Computed values

According to optB88-vdW//rev-vdW-DF2, the bond scission of adsorbed SiOH that gives OH* and Si* on ruthenium (10-11) (remark: the same calculation in rev-vdW-DF2 missed its lab check) has an Ea from the adsorbed reactant of 1.26 eV.

According to optB88-vdW//rev-vdW-DF2, the reaction Mo(CH2CHCH2)(CO)* → Mo(CO)* + CH2CHCH2* on Mo(321) (remark: the same calculation in rev-vdW-DF2 missed its lab check) has an Ea from the adsorbed reactant of 0.64 eV.

According to RPBE//rev-vdW-DF2, SiF2(ads) → SiF(ads) + F(ads) on hexagonal MoSi2(10-11) (Si termination) has an Ea from the adsorbed reactant of 0.40 eV and a transition-state energy relative to the gas-phase reactant of -1.25 eV.

At the r2SCAN+rVV10//rev-vdW-DF2 level, the reaction CH2CHCH* → CHCHCH* + H* on Si-terminated NiSi2(111) (remark: the same calculation in rev-vdW-DF2 missed its lab check) shows an Ea from the adsorbed reactant of 1.20 eV.

At the r2SCAN+rVV10//rev-vdW-DF2 level, the reaction Ru(tmm)(CO)* → Ru(tmm)* + CO* on Ru/Si-terminated CsCl-type RuSi(110) (tmm: trimethylenemethane) (remark: the same calculation in rev-vdW-DF2 missed its lab check) shows an Ea from the adsorbed reactant of 0.55 eV.

At the rev-vdW-DF2 level, the decomposition of SiH2Cl2* into SiHCl2* and H* over Si-terminated C54 TiSi2(111) with N(CH3)2 preadsorbed at 3.7 × 10¹⁴ cm⁻² (surface cell area 1.36 nm²) (remark: this method missed its lab check on clean surfaces' barriers; an adsorbed state may be short-lived; it may split as it lands; the layer rearranges into a higher form than its reference, and a lower one may exist) shows an Ea from the adsorbed reactant of 0.37 eV.

According to rev-vdW-DF2, the reaction IrCl3* → IrCl2* + Cl* on Ir(111) (remark: this method missed its lab check; it probably has a faster way to split) has an Ea from the adsorbed reactant of 0.32 eV and a transition-state energy relative to the gas-phase reactant of -4.34 eV.

According to RPBE//rev-vdW-DF2, the reaction AlI3* → AlI2* + I* on Al-terminated Al3Ta(110) has an Ea from the adsorbed reactant of 0.24 eV and a transition-state energy relative to the gas-phase reactant of -1.33 eV.

At the RPBE//rev-vdW-DF2 level, the elementary step SiClCH3* + * → CH3* + SiCl* on Ni(111) shows an Ea from the adsorbed reactant of 0.88 eV.

At the r2SCAN+rVV10//rev-vdW-DF2 level, the bond scission of adsorbed CH3CO that gives CH2CO* and H* on cobalt (0001) (remark: the same calculation in rev-vdW-DF2 missed its lab check) shows an Ea from the adsorbed reactant of 0.88 eV.

According to r2SCAN+rVV10//rev-vdW-DF2, the reaction Mo((CH3)3CN)2(N(CH3)2)2(NH2)* → Mo((CH3)3CN)2(N(CH3)2)2* + NH2* on Mo/N-terminated β-Mo2N(001) (remark: the same calculation in rev-vdW-DF2 missed its lab check) has an Ea from the adsorbed reactant of 0.44 eV.

At the RPBE//rev-vdW-DF2 level, the reaction AlH3(N(CH3)3)* → AlH3* + N(CH3)3* on Al/Ni-terminated NiAl(110) precovered with 1.8 (Cp) per nm² (surface cell area 1.64 nm²) (remark: only an estimate, as no saddle converged) shows an Ea from the adsorbed reactant of 0.36 eV and a transition-state energy relative to the gas-phase reactant of -0.43 eV.